{"compound": "Fe2BP3O12", "space_group": "P6_3/m", "method": "rVV10", "remark": "in its own antiferromagnetic order", "net moment [μB/atom]": 0.00}
{"compound": "Cr2K3P3S12", "space_group": "P2_1/c", "method": "r²SCAN0", "remark": "it relaxed far from the starting structure; in its own antiferromagnetic order", "net moment [μB/atom]": 0.00}